Calculated properties

Fe₃Co₄ in R-3m, neutral Co-site vacancy (VCo) (site 1 of 2), 28 atoms per supercell
functional: DFT (PBEsol)
largest displacement magnitude among host-lattice atoms: 0.083 Å

K₂HfTaO₆ in Fm-3m, neutral N interstitial (Nᵢ), 40 atoms per supercell
functional: r2SCAN meta-GGA
largest displacement magnitude among host-lattice atoms: 0.447 Å

Cd5Hg2Se7 in P1, neutral Hg interstitial, 28-atom cell
functional: r2SCAN meta-GGA
largest displacement magnitude among host-lattice atoms: 0.385 Å

RhPt₂Cu₈ in C2/m, neutral C interstitial (Cᵢ), 33 atoms per supercell
functional: r2SCAN meta-GGA
largest displacement magnitude among host-lattice atoms: 0.122 Å

Al, neutral C interstitial (Cᵢ), 27 atoms per supercell
functional: r2SCAN meta-GGA
largest displacement magnitude among host-lattice atoms: 0.054 Å

SrCu₂Al₃ in Cmcm, neutral interstitial Cu (Cuᵢ), 24 atoms per supercell
functional: r2SCAN meta-GGA
largest displacement magnitude among host-lattice atoms: 0.491 Å

CsSrSbBr₆ in P312, neutral antisite Sb on the Br sublattice (SbBr), 27 atoms per supercell
functional: r2SCAN meta-GGA
largest displacement magnitude among host-lattice atoms: 1.081 Å

ordered In₀.₂₅Ga₀.₇₅P₀.₅As₀.₅ in R3m, neutral interstitial As (Asᵢ), 48 atoms per supercell
functional: r2SCAN meta-GGA
largest displacement magnitude among host-lattice atoms: 1.372 Å

ordered InTe₀.₅Se₀.₅ in P-3m1, neutral interstitial In (Inᵢ), 32 atoms per supercell
functional: r²SCAN+D3(BJ)
largest displacement magnitude among host-lattice atoms: 0.311 Å

Ca2Ni2GaC in Immm, neutral Ca interstitial, 24-atom cell
functional: r2SCAN meta-GGA
largest displacement magnitude among host-lattice atoms: 1.072 Å

Pt₂NiCuAl₂ in R3m, neutral H interstitial (Hᵢ), 24 atoms per supercell
functional: r2SCAN meta-GGA
largest displacement magnitude among host-lattice atoms: 0.132 Å

ordered In₀.₇₅Ga₀.₂₅P in Pmm2, neutral interstitial P (Pᵢ), 32 atoms per supercell
functional: r2SCAN meta-GGA
largest displacement magnitude among host-lattice atoms: 0.868 Å

CdZn₂S₂Se in Cm, neutral O interstitial (Oᵢ), 36 atoms per supercell
functional: r2SCAN meta-GGA
largest displacement magnitude among host-lattice atoms: 0.815 Å

Sn₃Ge₈C₃ in Cm, neutral interstitial Ge (Geᵢ), 42 atoms per supercell
functional: DFT (PBEsol)
largest displacement magnitude among host-lattice atoms: 1.857 Å

Ag₃AsO₄ in P-1, neutral interstitial As (Asᵢ), 32 atoms per supercell
functional: r2SCAN meta-GGA
largest displacement magnitude among host-lattice atoms: 1.710 Å

FrKCl₂ in R-3m, neutral Li interstitial (Liᵢ), 28 atoms per supercell
functional: r2SCAN meta-GGA
largest displacement magnitude among host-lattice atoms: 0.680 Å

CsMg₄SbBi₂ in P4/mmm, neutral interstitial Cs (Csᵢ), 32 atoms per supercell
functional: r2SCAN meta-GGA
largest displacement magnitude among host-lattice atoms: 0.195 Å

ZrCoCu₂ in I4/mmm, neutral B interstitial (Bᵢ), 36 atoms per supercell
functional: r2SCAN meta-GGA
largest displacement magnitude among host-lattice atoms: 0.628 Å

Ga₄NPAs₂ in P-4m2, neutral interstitial N (Nᵢ), 32 atoms per supercell
functional: r2SCAN meta-GGA
largest displacement magnitude among host-lattice atoms: 0.648 Å

Cs2CaCd2O4 in C2/m, neutral Cd interstitial, 27-atom cell
functional: HSE06 hybrid DFT
largest displacement magnitude among host-lattice atoms: 0.524 Å

Fe₄NiGa₂ in R-3m, neutral C interstitial (Cᵢ), 28 atoms per supercell
functional: r2SCAN meta-GGA
largest displacement magnitude among host-lattice atoms: 0.377 Å

InMnGaF₆ in P312, neutral Li interstitial (Liᵢ), 27 atoms per supercell
functional: r2SCAN meta-GGA
largest displacement magnitude among host-lattice atoms: 1.732 Å

Hf₆O in R-3, neutral H interstitial (Hᵢ), 28 atoms per supercell
functional: r2SCAN meta-GGA
largest displacement magnitude among host-lattice atoms: 0.026 Å

ordered Sn₀.₀₆₂₅Ge₀.₁₈₇₅Si₀.₇₅ in Cm, neutral interstitial Si (Siᵢ), 48 atoms per supercell
functional: r2SCAN meta-GGA
largest displacement magnitude among host-lattice atoms: 2.033 Å

ordered Sc₀.₃₇₅Ga₀.₃₇₅Al₀.₂₅N in P-4, neutral Li interstitial (Liᵢ), 32 atoms per supercell
functional: r2SCAN meta-GGA
largest displacement magnitude among host-lattice atoms: 0.160 Å

Au2AgTe4 in C2/c, neutral Au interstitial, 28-atom cell
functional: r2SCAN meta-GGA
largest displacement magnitude among host-lattice atoms: 1.609 Å

In₃GaAl₃N₇ in R3m, neutral interstitial In (Inᵢ), 42 atoms per supercell
functional: r2SCAN meta-GGA
largest displacement magnitude among host-lattice atoms: 1.519 Å

Rb₂LiCdF₆ in Fm-3m, neutral interstitial F (Fᵢ), 40 atoms per supercell
functional: r2SCAN meta-GGA
largest displacement magnitude among host-lattice atoms: 0.532 Å

cubic BaSi₂, neutral interstitial Si (Siᵢ), 24 atoms per supercell
functional: r2SCAN meta-GGA
largest displacement magnitude among host-lattice atoms: 1.259 Å

La₈SnSb₃Te₄ in R-3m, neutral B interstitial (Bᵢ), 32 atoms per supercell
functional: r2SCAN meta-GGA
largest displacement magnitude among host-lattice atoms: 0.321 Å

CaW₂B₆ in Immm, neutral N interstitial (Nᵢ), 27 atoms per supercell
functional: r2SCAN meta-GGA
largest displacement magnitude among host-lattice atoms: 0.255 Å

Y3AsS2 in Immm, neutral S interstitial, 30-atom cell
functional: r2SCAN meta-GGA
largest displacement magnitude among host-lattice atoms: 0.404 Å